hcp Li in P63/mmc, +2% uniaxial strain along [11-20], other dimensions held by AM05 → D(E) averaged from about 0.2 eV below to about 0.2 eV above E$_F$ 0.496 states/eV per atom, average electron speed at the Fermi level 7.615 10⁵ m/s
LaGa$_3$ in Pm-3m by AM05 → average electron speed at the Fermi level 5.846 10⁵ m/s
face-centered cubic cobalt, under biaxial strain of +1% in the (110) plane, other dimensions fixed by PBE → theoretical energy gap 0.00 eV; vs lab value: unstrained Co (A1, Fm-3m): band gap 0 eV (metallic, no gap)
3R-calcium disilicide, initial symmetry R-3m, configuration 1 by LDA → D(E) averaged from about 0.2 eV below to about 0.2 eV above E$_F$ 0.250 states/eV per atom, average electron speed at the Fermi level 4.178 10⁵ m/s